Calculated properties

[r²SCAN] an O vacancy with added F near the interface of SiO2 on the polar faces of Al0.25Ga0.75N, 1.0 Å into the amorphous SiO2 from interface 1, the metal face, (0001), of Al0.25Ga0.75N against SiO2 (remark: one site in one model; not checked against measurements): binding energy of F relative to an interstitial F 4.1 Å into the amorphous SiO2, E_F at the conduction-band minimum of Al0.25Ga0.75N (positive = bound) = 1.11 eV